Simulation summary

Compound, Symmetry, Case, Theory, Remark, Electron effective mass [mₑ], lab value
ordered In₀.₅Ga₀.₅P₀.₅As₀.₅, P4̄m2, -, PBE+SOC, -, 0.04, -
Zn5HgS6, P3m1, -, LAK, -, 0.27, -
TiSiO₄ (titanium orthosilicate), P3̄m1, under 8 GPa pressure, LDA, -, 1.16, -
ordered In₀.₂₅Ga₀.₇₅Te₀.₂₅Se₀.₇₅, P3m1, (0001) in-plane biaxial strain of -2.4%, PBE+D3(BJ), -, 0.11, -
ZrWO₅, Pm, (001) in-plane biaxial strain of -1%, rev-vdW-DF2, -, 0.77, -
InGaO₃, P6₃/mmc, -, LDA, -, 0.21, -
ordered Ba₀.₅Sr₀.₅MnO₃, P6̄m2, +2.4% axial strain in the [11̄00] direction, r²SCAN, not the ground state, 0.96, -
ilmenite-type MgSnO3, R-3, at 2.5 GPa, PBEsol, -, 0.29, -
2H-silicon carbide, P6₃mc, "[112̄0] axis strained by -2.25%, remaining dimensions unchanged", PBEsol, -, 0.35, "unstrained SiC (α, wurtzite, P63mc): electron mass = 0.6 m_e"
SnGeSi₄, C222, -, LDA, -, 0.27, -
GeBi3SbTe7, P3m1, -0.75% biaxial strain in the (0001) plane, rVV10, -, 0.11, -
ordered In₀.₅Ga₀.₅AlO₃, R3, (0001) in-plane biaxial strain of -3.6%, SCAN, -, 0.35, -
Janus SnSSe, P3m1, "+1.5% equibiaxial strain in (0001), other strain components zero", LDA, -, 0.30, -
Sn₃S₂Se₄, -, "freestanding sheet, biaxially strained in plane by +1.6%", r²SCAN, doubtful, 0.35, -
In6WO12, R-3, -, PBEsol, -, 0.25, -
GeSiO4, P321, at 6 GPa, PBEsol, -, 0.53, -
rutile hafnia, P4₂/mnm, -, rSCAN, -, 0.77, -
O3-sodium cobalt oxide, R3̄m, under 15 GPa pressure, LDA (VWN), doubtful, 1.10, -
Sr₂OBr₂, Cmmm, at the lattice parameters of Sr₂OCl₂, r²SCAN, -, 0.57, -
PbSi₂C₃, P6₃mc, -, PBEsol, -, 0.59, -
trigonal selenium, -, -, r²SCAN, -, 0.28, -
Ga₃AlIn₂N₆, P31m, -1.5% axial strain in the [11̄00] direction, PW91, -, 0.15, -
ZnSn₃O₄, P4mm, at the lattice parameters of CdSn₃O₄, optB88-vdW, -, 0.49, -
ordered Cd₀.₄Mg₀.₄Zn₀.₂Te, R3m, -, mBJ, -, 0.18, -
TaNbO5, Pm, +2% uniaxial strain along [001], optB88-vdW, doubtful, 0.83, -
ordered SnS₀.₂₅Se₀.₆₂₅Te₀.₁₂₅, Pm, -, rev-vdW-DF2, -, 0.19, -
ZnSnO₂, P4mm, -, PBE+D3(BJ), doubtful, 0.32, -
SrLaInO₄, I4mm, -, PBE, -, 0.38, -
ordered CsSnCl₁.₅Br₁.₅, Pmm2, (001) in-plane biaxial strain of +1.2%, r²SCAN, -, 0.25, -
ZnTeMoO6, -, sheet, PBEsol, -, 0.96, -
Mg₄InNbO₈, I4̄, -, PBE, -, 0.42, -
Ge₂BiAsTe₅, P3m1, -, rVV10, doubtful: the gap is so narrow that the bands may be inverted, 0.08, -